Simulation summary

| Compound | Case | Functional | Remark | Net Ir growth per cycle (100 °C) [atoms/nm²] | Net Ir growth per cycle (200 °C) [atoms/nm²] | Net Ir growth per cycle (300 °C) [atoms/nm²] | Net Ir growth per cycle (400 °C) [atoms/nm²] |
|---|---|---|---|---|---|---|---|
| AB-type Ir-on-Ir(111) thermal ALD (A = Ir(acac)3, B = (CH<sub>3</sub>)<sub>3</sub>CNH<sub>2</sub>) | doses: 10 Pa for 2 s then 100 Pa for 10 s, with 5 s purges, acac: acetylacetonate | a mean-field microkinetic model on r²SCAN+rVV10//rev-vdW-DF2 (worse than guessing on published processes) | this model missed its lab check; the model has no sink for the precursor's carbon, so any that stays limits growth; no growth of Ir, with solid C favoured; that may be false, as this functional puts deposition too far uphill | 0.00 | 0.00 | 0.00 | 0.00 |